{"compound": "a free-standing (0001) film of 6 cation layers cut from wurtzite (P63mc) ZnO", "system": "2×2 cell, with 4 × (NH2⁻ added on the positive face and H⁺ added on the negative face) per 36 Å² cell", "method": "r2SCAN+rVV10", "remark": "not checked against measurements; includes the effect of the field from its faces' net charge", "excess stress per face along the cell's 6.46 Å edge (positive if tensile) [N/m]": 0.91, "excess stress per face perpendicular to the cell's 6.46 Å edge (positive if tensile) [N/m]": 1.02, "magnitude of the shear excess stress per face along the cell's 6.46 Å edge [N/m]": 0.01}